DFT results

rev-vdW-DF2 predicts that Sn2Ge2SSe3 (Pm) (+1.2% uniaxial strain along [100]) has a longest distance from Ge to its first shell of neighbours of 2.643 Å and a mean transverse strain of -0.345 %.